Computed values

When Mg₄MnSe₂Te₃ (Imm2, no. 44) is calculated with DFT (PBEsol) (remark: not the ground state), the ΔEf is -0.8 eV atom⁻¹.
When HfZrSi (P6₃/mmc, no. 194) is calculated with PET-OMat-S (machine-learned potential), the arithmetic mean of the Voigt and Reuss shear moduli is 56.61 GPa, the Young's modulus E in the Hill approximation is 147.6 GPa, the elastic constant C11 is 196.0 GPa, the elastic constant C12 is 111.2 GPa, the elastic constant C13 is 76.98 GPa and the elastic constant C33 is 209.4 GPa.
When BaLa₂Ru (R3m, no. 160) is calculated with PBEsol+DMFT, the largest long-lived d-shell local moment in the paramagnetic state is 0.061 μB, the largest instantaneous d-shell magnetic moment is 1.449 μB and the quasiparticle mass renormalization is 1.022.
We ran PET-OMat-S (machine-learned potential) on Pb₂CdSnSe₄ (R3m, no. 160) (remark: without LO-TO splitting) and found that its highest phonon wavenumber at q = 0 (without LO–TO splitting) is 152 cm⁻¹.
When MgCoMn₃O₈ (P6₃mc, no. 186) is calculated with r2SCAN0 (remark: not the ground state), the maximum local spin moment is 2.773 μB.
When BeZn₂CdTe₄ (P-42m, no. 111) (on the lattice of BeMgZn2Te4) is calculated with hybrid DFT (HSE06), the calculated smallest direct gap is 2.274 eV.
We ran MACE-MPA-0 (machine-learned potential) on Ag₃AuO₂ (R-3m, no. 166) and found that its bulk elastic modulus is 68 GPa.
When SnSi₇C₂Ge₆ (Imm2, no. 44) is calculated with hybrid DFT (HSE06), the near-Fermi-level density of states (DOS, window half-width ≈ 0.4 eV) is 0.109 states/eV per atom.
We ran r2SCAN+SOC on TlMgYCl₆ (P312, no. 149) and found that its ΔEf is -2.2 eV atom⁻¹.
We ran DFT (PBEsol) on Hg₂STe (P3m1, no. 156) (remark: without LO-TO splitting) and found that its highest phonon wavenumber at q = 0 (without LO–TO splitting) is 238 cm⁻¹.
When Mn₂P (P4/nmm, no. 129) is calculated with hybrid DFT (HSE06) (remark: not the ground state; doubtful), the arithmetic mean of the Voigt and Reuss shear moduli is 49.09 GPa, the Young's modulus E in the Hill approximation is 119.8 GPa, the elastic constant C11 is 118.8 GPa, the elastic constant C12 is 35.76 GPa, the elastic constant C13 is 42.00 GPa and the elastic constant C33 is 177.9 GPa.
When N₂S₃O₂ (C2/c, no. 15) (at 8 GPa) is calculated with PET-OMat-S+D3(BJ) (machine-learned potential), the lowest q = 0 optical phonon frequency ν_opt (minus sign if imaginary) is 56.70 cm⁻¹.
We ran DFT (r2SCAN) on TiMo7 (P4/mmm) and found that its ab-plane electron-phonon resistivity at 300 K is 6.532 micro-ohm cm, its phonon contribution to the c-axis resistivity at 300 K is 6.945 micro-ohm cm, its λe-ph is 0.282 and its electronic mean free path at T = 300 K is 14.50 nm.
We ran DD-r2SCANH on SnPS₃ (R-3, no. 148) and found that its calculated VBM–CBM gap is 2.3 eV.
When CeAg₂Cd (Fm-3m, no. 225) is calculated with PBEsol+SOC, the net magnetization is 0.2 Bohr magnetons per atom.
When RbCo₂P₂ (I4/mmm, no. 139) (on the lattice of CsCo2P2) is calculated with DFT (r2SCAN), the lowest q = 0 optical phonon frequency ν_opt (minus sign if imaginary) is 69.42 cm⁻¹.
We ran r2SCAN+D3(BJ) on Ga₃Al₃P₂As₄ (P3m1, no. 156) and found that its hole eff. mass (directional harmonic avg.) is 0.249 m_e.
When SbO₂At (Cmcm, no. 63) (-2% biaxial strain in the (001) plane) is calculated with r2SCAN+D3(BJ), the lattice parameter a is 3.751 angstrom, the b-axis length is 20.70 angstrom, the lattice constant c is 4.034 angstrom, the density ρ is 7.713 g/cm³, the mean nearest-neighbour (NN) spacing is 2.268 angstrom and the shortest Sb–neighbor distance in the first coordination shell is 1.916 angstrom.
We ran DFT (r2SCAN) on CdY₂Ag (P4/mmm, no. 123) (+2.4% biaxial strain in the (001) plane) and found that its volume is 26 Å3/atom.
We ran hybrid DFT (HSE06) on Fe₃Ni₅ (P2/m, no. 10) and found that its volume is 12 Å3/atom.
When RbScO₂ (R-3m, no. 166) is calculated with optB88-vdW, the electron effective mass m* is 0.64 m_e.
When LiICl₂ (P6₃/mmc, no. 194) is calculated with r2SCAN+D3(BJ)-ATM, the ΔEf is -1.2 eV atom⁻¹.
We ran HISS on TaV₂SiC₄ (P3m1, no. 156) (+2% biaxial strain in the (10-10) plane) and found that its volume is 12 Å3/atom.
We ran SevenNet-l3i5 (machine-learned potential) on BaTaNO2 (P4mm) and found that its elastic constant C44 is 94.56 GPa, its polycrystalline Poisson's ratio ν (Hill average) is 0.236, its vL (polycrystal) is 5.255 km s⁻¹, its transverse acoustic velocity vT in polycrystalline form is 3.089 km s⁻¹ and its elastic-constant Debye temperature TD is 418.4 K.
When HgZn3STe3 (R3m) is calculated with Stillinger-Weber (force field), the elastic constant C44 is 20.66 GPa, the polycrystalline Poisson's ratio ν (Hill average) is 0.344, the vL (polycrystal) is 3.868 km s⁻¹, the transverse acoustic velocity vT in polycrystalline form is 1.887 km s⁻¹ and the elastic-constant Debye temperature TD is 210.1 K.
We ran DFT (LDA) on Ca₂SCl₂ (P-3m1, no. 164) and found that its bulk elastic modulus is 31 GPa.
We ran GFN1-xTB (tight binding) on rhombohedral Bi₂Se₃ (-1.2% uniaxial strain along [11-20]) and found that its strain energy is 0.607 meV/atom and its uniaxial tensile stress (negative in compression) is -0.620 GPa.
We ran DFT (PBEsol) on PbH₄O₂BrCl (Cm, no. 8) and found that its electron effective mass m* is 0.65 m_e.
We ran DFT (r2SCAN) on Zr₃SnO₈ (I-42m, no. 121) and found that its density ρ is 6.317 g/cm³, its mean nearest-neighbour (NN) spacing is 2.038 angstrom, its lattice parameter a is 5.094 angstrom, its lattice constant c is 10.54 angstrom, its average distance from Zr to its 4 nearest neighbors is 2.097 angstrom and its average distance from Sn to its 4 nearest neighbors is 1.977 angstrom.
We ran hybrid DFT (HSE06) on MgHgSiGeP₄ (I-4, no. 82) and found that its ΔEf is -0.3 eV atom⁻¹.
When LiSnAs (R-3m, no. 166) is calculated with SOGGA, the arithmetic mean of the Voigt and Reuss shear moduli is 28.95 GPa, the Young's modulus E in the Hill approximation is 71.97 GPa, the elastic constant C11 is 90.35 GPa, the elastic constant C12 is 34.94 GPa, the elastic constant C13 is 27.77 GPa and the elastic constant C33 is 65.42 GPa.
We ran MN15-L on Fr₂AsOCl₄F (I4mm, no. 107) and found that its calculated VBM–CBM gap is 2.5 eV.